Calculated properties

DFT-PBEsol run on B20 PtAl finished: electron-phonon coupling strength λ = 0.137, electron mean free path at 300 K = 17.79 nm
DFT-PBEsol run on Pt3Zn [Cmmm, #65] finished: electron-phonon coupling strength λ = 0.273, electron mean free path at 300 K = 10.98 nm